Computed values

crystal & space group & system & theory & remark & result \\
\hline
gas-phase dissociation Cu(acac)(PH3) → Cu(PH3) + acac & - & acac: acetylacetonato & PBE0-D3(BJ)//ωB97X-D3(BJ) & not checked against measurements & bond dissociation energy at 0 K 4.17 eV \\
reaction CpH* → (Cp)* + H* on N-terminated ε-TaN(10-11) & - & - & RPBE//rev-vdW-DF2 & - & forward activation barrier from the adsorbed reactant 1.35 eV; transition-state level on the energy profile, with the gas-phase reactant as zero 0.14 eV \\
amorphous In-Ga-Zn oxide (In:Ga:Zn = 5:1:6) & - & Ga atom (bonded to 4 O; 3.95 Å from the defect) at an O vacancy (charge +2; the missing O was bonded to 2 In and 2 Zn; nearest metals In at 2.2 Å, Zn at 2.2 Å, Zn at 2.2 Å, In at 2.3 Å and Zn at 3.6 Å) & HSE06 on r2SCAN geometries & such values missed their lab check; a learned potential made the glass; includes a lasting rearrangement of the glass & ⁷¹Ga quadrupole coupling C_Q (eQV_zz/h) 20.0 MHz \\
gas-phase dissociative ionization e⁻ + AlMe(O2CH) → Al(O2CH) + CH3⁺ + 2 e⁻ & - & - & PBE0-D3(BJ)//ωB97X-D3(BJ) & not checked against measurements & reaction threshold energy from thermochemistry at 0 K 11.94 eV \\
Mo(110) (clean surface) & - & Cl atom (in Cl3Hf; bonded to Hf, and to Mo of the surface; one of 2 alike) of the adsorbed product of the step HfCl4 → HfCl3* + Cl*, coverage 0.89 × 10¹⁴ cm⁻² & r2SCAN on r2SCAN+rVV10 geometries & the product may have lower forms & Bader atomic charge q(Cl) in the electronic ground state -0.66 e; atoms-in-molecules (AIM) charge on Cl with the core vacancy present and its charge counted -0.07 e; increase in the adsorbate's Bader electron population with the core hole (an overestimate of the charge transfer) 0.64; max–min spread in initial-state Cl 2p3/2 chemical shifts among like atoms 0.19 eV \\
H2O* → OH* + H* on the Si-terminated CoSi2(111) surface & - & - & optB88-vdW//rev-vdW-DF2 & not checked against measurements & ΔEr (each adsorbed species calculated separately) -0.75 eV \\
monoclinic HfO2 & - & complex formed by substitutional Si on the Hf site and substitutional Ti on the Hf site, C1 geometry, q = 0 & RPBE at r2SCAN's lattice & - & interatomic distance d_Si–O from the defect Si, averaged over 3 adjacent O atoms 1.682 Å \\
hcp Ru(10-10) with a flat, clean surface & - & cut with its top layer 0.78 Å above the next, primitive surface cell & PBEsol + Boltzmann transport & the same calculation in r2SCAN missed its lab check & fraction of drift momentum lost in surface scattering, 1 - p (0 if specular) 0.436; surface-scattering contribution to the resistivity–thickness product per surface, thick-film limit, averaged over current directions 2.95 μΩ cm nm; thickness-normalised excess resistivity Δρ·d for one surface of a thick film, current in the [1-210] direction 3.21 μΩ cm nm; thickness-normalised excess resistivity Δρ·d for one surface of a thick film, current in the [0001] direction 2.70 μΩ cm nm; fraction of drift momentum lost in electron scattering, 1 - p, before relaxation (0 if specular) 0.373; dρ/d(1/t) per surface in the thick-film limit for specularity parameter p = 0 6.78 μΩ cm nm \\
gaseous BiMe3 & - & name: trimethylbismuth & ωB97M-V without VV10//ωB97X-D3(BJ) & - & μ 0.23 D \\
B⁻ production from gas-phase BF by electron attachment with F atom loss & - & - & B2GP-PLYP-D3(BJ)//ωB97X-D3(BJ) & not checked against measurements & reaction threshold energy from thermochemistry at 0 K 7.49 eV \\
the aqueous conversion of [Ce(HO2)(H2O)7]³⁺ (distorted capped square antiprismatic, singlet, ligand bound by 1 O and 1 OH, protonated at coordinated O) to [Ce(HO2)(H2O)6]³⁺ (square antiprismatic, singlet, ligand bound by 1 O and 1 OH, protonated at coordinated O) & - & balanced by liquid water; ligand, in any protonation state: peroxide & PBE0-D3(BJ)/SMD//B3LYP-D4 with no outer waters & not checked against measurements & standard Gibbs energy change at 25 °C 3.1 kJ mol⁻¹ \\
C–Cr pair (neutral atoms, isolated) & - & lowest state identified, spin-unrestricted SCF & scalar-relativistic r2SCAN & spin-contaminated, so the true ground state's may differ & twice the total spin projection (2S_z) at 0.9 Å 2; twice the total spin projection (2S_z) at 1.4 Å 2 \\
reaction in which HOCl oxidises the Ge–Ge bond of the germanium model fragment GeH2(GeH3)-GeH3 in an aqueous medium & - & etchant conc. 1 M, single-step oxidation, 3 added explicit H₂O & ωB97M-V/SMD//B3LYP-D4 & this method missed its lab check; the change with temperature is unreliable; B3LYP-D4 and ωB97M-V disagree, so the saddle may be misplaced; ωB97M-V's barriers for Ge and SiGe are far above those from measured etch rates & largest free energy barrier at 80 °C measured from the reactants or any preceding minimum 154.6 kJ mol⁻¹; decadic logarithm of the Eyring–Polanyi rate per bond in s⁻¹ at 80 °C with etchant at 1 mol dm⁻³ -10.0 \\
gaseous Se(SiMe3)⁻ & - & singlet, anion of: (trimethylsilyl)selenium & ωB97X-D3(BJ) & - & vibrational zero-point energy 3.036 eV \\
gas-phase reaction SnMe3(tBu) → SnHMe3 + Me2C=CH2 & - & - & ωB97M-V//PBE0-D3(BJ) & not checked against measurements & enthalpy of reaction at 298 K 84.8 kJ mol⁻¹; free energy change ΔG for the reaction at 298 K, 1 bar 33 kJ mol⁻¹; free energy change ΔG for the reaction at 500 K, 1 bar -3 kJ mol⁻¹; free energy change ΔG for the reaction at 700 K, 1 bar -40 kJ mol⁻¹ \\
(111) surface of TiN with a full oxygen overlayer where the next nitrogen layer would lie and hydrogen on every third oxygen atom & - & Cl atom (bonded to B; accepting an H bond from O; one of 3 alike) of intact adsorbed BCl3, coverage 1.08 × 10¹⁴ cm⁻² & RPBE ΔSCF on r2SCAN+rVV10 geometries & its lab check passed, but had no case like this; an idealized termination & Cl 2p3/2 core-level binding energy relative to EF (calibrated against one experimental peak) 199.32 eV \\
S at the Σ7 (321)[-111] symmetric tilt grain boundary in fcc Cu & - & substituting for Cu, 1.05 solute atoms per nm² & PBEsol + Landauer transport & the same calculation in r2SCAN missed its lab check on pure metals' clean boundaries; may not be converged & change in specific resistance relative to the clean grain boundary 0.121 fΩ m²; RA 0.276 fΩ m²; average reflection probability R 24.1 %; Landauer conductance divided by cross-sectional area 0.8708 ×10¹⁵ S/m² \\
NH3 + I → NH2 + HI reaction with all species adsorbed on Al/Ni-terminated NiAl(110) & - & - & rev-vdW-DF2 & - & breaking N-H bond distance at the TS 1.88 Å; H–I distance in the transition state, forming bond 1.70 Å; rigid-slab imaginary frequency at the first-order saddle point, given as a positive number 132 cm-1; q_Bader(ads) at the TS -0.65 e; zero-point vibrational energy correction to the forward reaction barrier -0.17 eV \\
aqueous conversion of [Cu(NO2)(H2O)3] (roughly tetrahedral, singlet, ligand bound by 1 N) to [Cu(NO2)(H2O)] (linear, singlet, ligand bound by 1 N) & - & balanced by liquid water; ligand, in any protonation state: nitrite & PBE0-D3(BJ)/SMD//B3LYP-D4 with no outer waters & not checked against measurements & standard Gibbs energy change at 25 °C -7.9 kJ mol⁻¹ \\
electron-impact ion-pair formation from gas-phase HfF2(OH) yielding HfF2⁺ and OH⁻ & - & - & ωB97M-V//ωB97X-D3(BJ) & not checked against measurements & reaction threshold energy from thermochemistry at 0 K 11.50 eV \\
free-standing defect-free H-phase WSe2 monolayer with one Al adatom, at 6% biaxial tensile strain & - & - & rev-vdW-DF2 on r2SCAN+rVV10 geometries & the same calculation in r2SCAN+rVV10 missed its lab check & E_bind at the most favourable binding site, free-atom reference, positive when bound 2.15 eV; ETS − E_free atom for penetration through the sheet -0.35 eV \\
gas-phase reaction WH6 → WH5 + H & - & - & a collision-limit estimate on ωB97M(2)//PBE0-D3(BJ) & not checked against measurements & maximum possible log10 k∞ at 200 °C, k∞ in s⁻¹ -13.0; maximum possible log10 k∞ at 300 °C, k∞ in s⁻¹ -7.7; maximum possible log10 k∞ at 400 °C, k∞ in s⁻¹ -3.9 \\
cleavage of the Ti–O bond by HF in water for the Ti(OH)3-OTi(OH)3 cluster model of TiO2 & - & 3 added explicit waters, c(etchant) = 1 mol/L, via initial addition of the new group to the metal & r2SCAN-D4/SMD//B3LYP-D4 & this method missed its lab check; the metal has fewer neighbors than in many solids, so may react far more easily than its film; the metal may hold too few waters; ωB97M-V's barriers on metals are below measured ones; forms with a further bridge, which can be much lower, were left out & largest free energy barrier at 25 °C measured from the reactants or any preceding minimum 42.7 kJ mol⁻¹; decadic logarithm of the Eyring–Polanyi rate per bond in s⁻¹ at 25 °C with etchant at 1 mol dm⁻³ 5.3 \\
5-atom Mo nucleus on a Co(0001) substrate & - & unreacted with the surface & RPBE & the same calculation in r2SCAN+rVV10 missed its lab check; rests on an intact structure that is metastable against reacting with the surface & energy of the heaped or upright form less the flat-lying form 0.50 eV \\
reaction AlH(CH3)2F* + RuF4* → Al(CH3)2F* + RuHF4* on the Al-terminated RuAl(100) surface & - & - & rev-vdW-DF2 & the barrier may be too low, as DFT didn't follow the whole path; a much lower path may exist & breaking Al-H bond distance at the TS 1.70 Å; H–Ru distance in the transition state, forming bond 2.21 Å; rigid-slab imaginary frequency at the first-order saddle point, given as a positive number 67 cm-1; q_Bader(ads) at the TS -3.58 e; zero-point vibrational energy correction to the forward reaction barrier -0.04 eV \\
Pt & Fm-3m & interstitial H, under 1 bar of H2, if no compound forms & RPBE on rescaled r2SCAN geometries & run without spin, though r2SCAN would give the crystal moments & base-10 logarithm of the solid solubility of hydrogen at 100 °C in atoms per matrix atom -11.1; base-10 logarithm of the solid solubility of hydrogen at 400 °C in atoms per matrix atom -7.2; base-10 logarithm of the solid solubility of hydrogen at 800 °C in atoms per matrix atom -5.3 \\
the gas-phase reaction Sb(iBu)3 → SbH(iBu)2 + Me2C=CH2 & - & - & transition-state theory on ωB97M-V//PBE0-D3(BJ) & not checked against measurements & log10 k_uni (s⁻¹) in the high-pressure limit at 200 °C -15.8; log10 k_uni (s⁻¹) in the high-pressure limit at 300 °C -10.6; log10 k_uni (s⁻¹) in the high-pressure limit at 400 °C -6.9 \\
amorphous In-Ga-Zn oxide (In:Ga:Zn = 2:2:1) & - & Ga atom (neighbours O at 1.82, 1.82, 1.85 and 1.96 Å; nearest metal Ga at 3.17 Å), defect-free, quenched sample 5 & r2SCAN meta-GGA & not checked against measurements; a learned potential made the glass & Ga 1s XPS binding energy shift (initial-state approximation) referenced to the mean of all Ga sites in the defect-free film -0.16 eV \\
polar orthorhombic (Pca21) ZrO2 & - & (111) film at +1% biaxial strain, uniform polarization reversal with oxygen crossing the cation planes, through Pbcm & r2SCAN+rVV10 & - & average anion displacement during polarization switching, measured against the cations 0.719 Å; Z* of an anion averaged over its travel -2.03 e \\
MoSi2 & I4/mmm & free-standing 0.78 nm thick (001) film, 6 atomic layers, both faces Si-terminated and cut 1.29 Å above the next Mo layer, with 9.7 O atoms/nm² adsorbed in an ordered layer on the top face, 300 K, current along [110] & r2SCAN meta-GGA & not checked against measurements; partly reconstructed from the ideal cut & Sharvin conductance per unit width 2.78 G₀/nm; Sharvin conductance per unit cross section GSh/A 0.275 ×10¹⁵ S/m²; ratio of ballistic conductance per cross-sectional area to that of the bulk 2.45; conductivity relative to bulk at the same constant relaxation time 1.42 \\
Nb–Tl pair (neutral atoms, isolated) & - & lowest state identified, spin-unrestricted SCF & scalar-relativistic r2SCAN & - & twice the total spin projection (2S_z) at 0.4 Å 2; twice the total spin projection (2S_z) at 0.6 Å 2; twice the total spin projection (2S_z) at 0.7 Å 2; twice the total spin projection (2S_z) at 0.8 Å 2; twice the total spin projection (2S_z) at 0.9 Å 2; twice the total spin projection (2S_z) at 1 Å 2 \\
rutile-based superlattice of TiO2 and SnO2 layered parallel to the (100) plane & - & 2 and 1 cation planes in turn, stress-free, space group Pnn2 & r2SCAN+rVV10 & not checked against measurements; the rutile cell can't hold a distortion that may lower it & calculated Eg 2.37 eV \\